Calculated properties

| Crystal | Case | Functional | Remark | Encounter complex energy relative to the infinitely separated molecule and glass [eV] |
|---|---|---|---|---|
| hydrogenated a-SiCN containing 39 atom % H (Si36N22C28H54 supercell) | reaction Si-H + HF → Si-F + H2 of one molecule with one Si-H bond, for one reaction site picked to give a low-energy transition state, where H bonded to 1 Si is displaced from Si bonded to 1 H, 2 N and 1 C, breaking a 1.49 Å bond | rev-vdW-DF2 on r2SCAN+rVV10 geometries | not checked against measurements; the glass is a bond-switching model | -0.38 |
| methyl-terminated OSG (SiCOH) with Me/Si ≈ 0.67 (Si27C18O45H54 cell) | reaction Si-CH3 + H2S → Si-SH + CH4 of one molecule with one Si-CH3 bond, attack on Si bonded to 3 O and 1 C, cleaving one typical 1.83 Å bond to C that carries 3 H and 1 Si, at 109°, 110° and 113° to that bond | r2SCAN on r2SCAN+rVV10 geometries | not checked against measurements; the glass is a bond-switching model | -0.14 |